Calculated properties

1. an adlayer of atomic Si on W(110), 1.14 nm² cell: rev-vdW-DF2 surface work function at 10.5 adsorbates/nm² 5.20 eV, mean atoms-in-molecules (Bader) net charge per adsorbate at 10.5 per square nanometre -0.13 e, surface work function at 14.1 adsorbates/nm² 5.25 eV, mean atoms-in-molecules (Bader) net charge per adsorbate at 14.1 per square nanometre -0.09 e, surface work function at 16.7 adsorbates/nm² 4.86 eV, mean atoms-in-molecules (Bader) net charge per adsorbate at 16.7 per square nanometre -0.10 e
2. SnO2:Nb (P42/mnm, 4.17% of the Sn sublattice, [Nb] = 1.1×10²¹ cm⁻³), periodically repeated neutral dopants, lattice constants fixed at the undoped r2SCAN values, no SOC: LAK on r2SCAN geometries (remark: the same calculation in HSE06 missed its lab check; dopant states pin the Fermi level, so the carrier count is an estimate) Fermi level with the valence band maximum set to zero 2.664 eV, blue shift of the absorption edge 0.513 eV
3. amorphous indium-gallium oxide (2:1 In:Ga), O atom (bonded to 1 In and 2 Ga; 3.42 Å from the defect) at an O vacancy (charge 0; the missing O was bonded to 1 In and 2 Ga; nearest metals Ga at 2.0 Å, In at 2.1 Å, Ga at 2.3 Å, In at 2.4 Å and In at 3.2 Å): LAK on r2SCAN geometries (remark: such values missed their lab check; a learned potential made the glass) ¹⁷O QCC (C_Q) -2.48 MHz
4. ZnPd5P (space group P4/mmm): DFT (PBEsol) (remark: not checked against measurements) λep 0.245, a-axis transport EPC constant 0.252, transport electron-phonon coupling constant λtr along c 0.267, logarithmic mean phonon energy, ω_log 12.3 meV
5. gas-phase dissociation SiH2(OMe2) → SiH(OMe2) + H: B2GP-PLYP-D3(BJ)//ωB97X-D3(BJ) (remark: not checked against measurements) dissociation energy at 0 K 3.23 eV
6. perovskite SrTiO3 with 4 La for Sr and 4 Al for Ti in 8 formula units, one quasi-random cell, stress-free, space group Cc, pseudocubic axes a ≤ b ≤ c: PBEsol on r2SCAN+rVV10 geometries (remark: not checked against measurements) site-averaged aa component of the O Born effective charge tensor -2.70 e, average Born dynamical charge of O along b -2.76 e, average dynamical effective charge of oxygen in the c direction -2.76 e
7. anatase TiO2 (112) (bulk I41/amd, free-standing slab, 6 cation layers), 4 H2O adsorbed on each surface per 29 Å² cell: LDA on r2SCAN+rVV10 geometries (remark: not checked against measurements; these methods wrongly put other TiO2 phases below rutile) total energy minus the energies of bulk rutile (P42/mnm) and isolated H2O at 0 K -521.1 meV per cation, relative energy of the corresponding bulk phase (bulk rutile, P42/mnm, taken as zero) -35.8 meV per cation
8. dissociation of adsorbed Si3H8 into adsorbed SiH3SiH2SiH2 and an adsorbed H atom on Si-terminated PtSi(011) (axes b < a < c): harmonic transition-state theory on rev-vdW-DF2 (remark: this method missed its lab check on barriers) log10(kf/s⁻¹) at 200 °C 9.2, log10(kf/s⁻¹) at 300 °C 9.6, log10(kf/s⁻¹) at 400 °C 9.9, log10 of the reverse rate coefficient in s⁻¹ per surface site at 300 °C, for unit coverages of the reacting species -1.5, log10 of the reactive sticking coefficient at 300 °C -2.9
9. tetragonal perovskite TiBaO3, substitutional sulfur on the oxygen site, Wyckoff 1b site with 2 Ti neighbours, mean distance 2.05 Å, under the most favourable growth conditions, Δμ_S = -0.42 eV and Δμ_O = -2.46 eV relative to the elemental phases: r2SCAN with HSE06 band edges (remark: the perfect host is probably unstable at 0 K; not checked against measurements) defect formation energy of the +3 charge state for EF at the valence band edge -0.95 eV, defect formation energy of the +2 charge state for EF at the valence band edge -0.26 eV, defect formation energy of the +1 charge state for EF at the valence band edge 1.32 eV, defect formation energy of the 0 charge state for EF at the valence band edge 2.26 eV, energy of defect formation with the Fermi level at the gap centre 2.26 eV
10. free pair of neutral hydrogen and zirconium atoms, pair energy minus the sum of the isolated-atom energies, lowest state found: scalar-relativistic CCSD(T) (remark: not checked against measurements) interaction energy at a separation of 0.25 Å 529.6 eV, interaction energy at a separation of 0.3 Å 366.4 eV, interaction energy at a separation of 0.35 Å 265.4 eV, interaction energy at a separation of 0.4 Å 196.8 eV, interaction energy at a separation of 0.45 Å 147.6 eV, interaction energy at a separation of 0.5 Å 111.5 eV
11. substitutional In on the Bi site in freestanding BiOCl monolayer: HSE06 hybrid DFT (remark: such sites, shapes and spins missed their lab check) net spin magnetic moment (q = +2) 0.0 μ_B, shortest In–O bond length, charge state +2 2.14 Å, In Bader charge, charge state +2 1.87 e, net spin magnetic moment (q = 0) 0.0 μ_B, shortest In–O bond length, charge state 0 2.22 Å, In Bader charge, charge state 0 1.92 e
12. ferroelectric o-phase (Pca21) Hf0.5Zr0.5O2 (001) layer between two grounded Mo (110) contacts, sharp-interface monodomain model, 8 cation planes, ordered alloy supercell, Mo (bcc, Im-3m) strained to the film's in-plane cell, cubic fluorite reference for P: TASK on r2SCAN+rVV10 geometries (remark: not checked against measurements) out-of-plane electric field in the film (negative when opposite to the polarization) -1.3 MV/cm
13. free-standing (101) slab of polar orthorhombic (Pca21) Hf0.5Zr0.5O2 with 6 cation layers, polar axis: c, ordering: alternate Hf and Zr planes, cell area: 37 Å², adsorbed per face: 3 H2O/cell, positive-to-negative face transfer: 1 H⁺/cell: one-shot HSE06 on r2SCAN+rVV10 orbitals and geometries (remark: this method missed its lab check; sensitive to the arrangement of H; the k-mesh can miss a band edge) ionisation energy from the bulk band edge (polarisation's positive face) 7.55 eV, ionisation energy I from bulk Ev at the surface with negative bound charge 6.29 eV
14. lacunar spinel Ta4GaSe8, r2SCAN-optimized geometry: r2SCAN + Boltzmann transport with a constant mean free path (remark: this method missed its lab check) 1/(e·abs(mean RH)) at 295 K 0.557 ×10²² cm⁻³, μH/λ at 295 K (mean free path λ in nm) 2.33 cm² V⁻¹ s⁻¹
15. 4H-SiC (space group P63mc), F on C's site next to a vacancy of Si, 4H polytype, charge +2, spin 3/2, on the hexagonal site of Si and the quasi-cubic site of C, about Cs symmetry, nucleus: Si with 4 C at 1.85 to 1.90 Å, 1.85 Å from the atom with the most spin, mean of 2 alike, the higher in isotropic coupling's size of 2 such: r2SCAN on HSE06 geometries (remark: a state with opposed spins is lower; not HSE06's ground state; the isotropic part lacks core polarization) ²⁹Si isotropic hyperfine coupling constant 11.3 MHz, axial spin-dipolar term b of the ²⁹Si A-tensor (A∥ = a_iso + 2b) -0.08 MHz
16. GaP(001)-(2×2):H, reaction GaCH3(g) → GaCH3* (adsorption of a growth species), one H on each dimer, 1.18 nm² cell: HSE06-D3(BJ)//r2SCAN+rVV10 (remark: its k-points omit Γ, so the gap may be too wide) calculated gap of the thin slab with its surface states (before adsorption) 2.46 eV, highest occupied level of the slab (before adsorption, relative to vacuum) -5.35 eV, lowest unoccupied level of the slab (before adsorption, relative to vacuum) -2.90 eV, calculated gap of the thin slab with its surface states (with the molecule adsorbed) 2.05 eV, highest occupied level of the slab (with the molecule adsorbed, relative to vacuum) -5.04 eV, lowest unoccupied level of the slab (with the molecule adsorbed, relative to vacuum) -2.99 eV
17. HBr on the Si-terminated (110) surface of Mo3Si: detailed balance with unit sticking on optB88-vdW//rev-vdW-DF2 (remark: the same calculation in rev-vdW-DF2 missed its lab check on binding energies; some starts fell apart, so it may be short-lived) log10 k_des(200 °C) in s⁻¹ 11.1, log10 k_des(300 °C) in s⁻¹ 11.6, log10 k_des(400 °C) in s⁻¹ 12.0
18. pristine TiN(100), MoO2Cl2 adsorbed on a full inhibitor layer of acetylacetone (enol) (bound by Hacac → C5H7O2* + ½ H2; 3.4 per nm²), 1.78 nm² supercell: optB88-vdW//r2SCAN+rVV10 (remark: not checked against measurements; the adsorbed precursor is ionized, so this holds only at about one per cell) non-dissociative adsorption energy (negative if bound) -1.07 eV
19. bare Cu(111), surface Cu atom (bonded to 9 Cu, and to Mo of the adsorbate; 0.1 Å below the adsorbate-free surface's top heavy atom) beside reacted MoOCl4 (split into Cl3MoO (on Cu) and Cl (on Cu)), coverage 1.14 per nm²: r2SCAN+rVV10 (remark: other products may be lower) smallest bond length d(Cu–Cu) 2.42 Å, largest bonded Cu–Cu distance 2.59 Å, distance from surface Cu to the bonded Mo atom of the adsorbate 2.49 Å
20. Ru (0001), bare, (cyclopentadienyl)tris(dimethylamido)hafnium adsorbed on a full inhibitor layer of ethanethiol (bound by EtSH → C2H5S* + ½ H2; 6.3 per nm²), less one molecule per cell,, 1.57 nm² supercell: r2SCAN+rVV10 closest Hf···H contact, Hf of the molecule to H of an inhibitor 3.10 Å, z(Hf, precursor) − z(top heavy atom, undisturbed layer) 3.5 Å, total Bader charge of the adsorbed molecule 0.02 e
21. SnAuLa (space group P6_3mc), r2SCAN-optimized geometry: PBEsol + Boltzmann transport with a constant relaxation time (remark: the same calculation in r2SCAN missed its lab check on Hall coefficients for a constant mean free path; its Fermi surface is small, so slight doping could change this greatly) low-field Hall coefficient R0 for H ∥ a at T = 295 K 229 ×10⁻¹⁰ m³/C, initial slope dρ_H/dB of the ordinary Hall resistivity at 295 K for B ∥ c (negative if electron-like) 383 ×10⁻¹⁰ m³/C, ordinary ⟨RH⟩ (295 K, B → 0, orientation average) 280 ×10⁻¹⁰ m³/C
22. an isolated pair of neutral Ta and Tl atoms, lowest electronic state found, relative to the separate atoms: scalar-relativistic r2SCAN (remark: not checked against measurements; lacks spin-orbit coupling, which matters here) interaction energy at a separation of 1.2 Å 137.3 eV, interaction energy at a separation of 1.3 Å 90.44 eV, interaction energy at a separation of 1.4 Å 60.05 eV, interaction energy at a separation of 1.5 Å 39.99 eV, interaction energy at a separation of 1.6 Å 26.59 eV, interaction energy at a separation of 1.8 Å 11.47 eV
23. Co solute at the Σ5(310)[001] STGB in fcc Rh, solute concentration at the boundary of 1 atom/0.91 nm²: r2SCAN meta-GGA (remark: only its sign was checked against measurements) free-surface minus interface segregation energy per solute atom (Rice-Wang, negative = embrittling), with the solute at its as-cleaved surface site 0.05 eV, W_sep(segregated) − W_sep(clean), as-cleaved solute position 0.01 J/m^2
24. initially bare Si0.5Ge0.5(100), with buckled dimers (p(2×2)), after adsorbing 0.8 HCl per nm², 1.23 nm² surface cell: r2SCAN+rVV10 (remark: one random arrangement of the alloy; this method missed its lab check on level shifts) energy of the highest occupied electronic state in the slab's upper half, with the vacuum level at zero -5.34 eV, lowest empty level of the top half of the slab, measured from vacuum -4.83 eV